First-principles data

| formula | space group | system | theory | remark | optical refractive index | birefringence δ | lab value |
|---|---|---|---|---|---|---|---|
| X2-Y2SiO5 | - | - | GGA-PBE | of the electrons alone, at long wavelengths | 1.87 | 0.0269 | refractive index = 1.8 (monoclinic C, single crystal) |
| double perovskite NbGdBa2O6 | I4/m, No. 87 | - | HSE06 hybrid DFT | of the electrons alone, at long wavelengths | 2.06 | 0.0171 | - |
| weissbergite (TlSbS2) | - | - | r2SCAN meta-GGA | of the electrons alone, at long wavelengths | 2.90 | 0.625 | - |
| alpha-Al2O3 | R-3c | on the r2SCAN structure | r²SCAN with independent particles and r²SCAN's gap, at 589 nm | - | 1.76 | 0.0113 | refractive index = 1.76 (sapphire, visible), size of the birefringence = 0.008 (corundum, single crystal, visible) |
| perovskite MnTbO3 | - | r2SCAN+U relaxed structure | r²SCAN+U with independent particles and HSE06's gap | at long wavelengths | 2.24 | 0.126 | - |
| spinel CdCr2S4 | Fd-3m | - | BLYP | of the electrons alone, at long wavelengths | 3.16 | 0.000 | refractive index = 2.84 (polycrystal, at 10000 nm, hot-pressed) |
| BaTe4O9 | C2/c, No. 15 | - | PBE0 | of the electrons alone, at long wavelengths | 1.94 | 0.178 | - |
| Cr2O3 | R-3c | - | HSE06+D3 | of the electrons alone, at long wavelengths | 2.29 | 0.0407 | refractive index = 2.5 (eskolaite, approximate value) |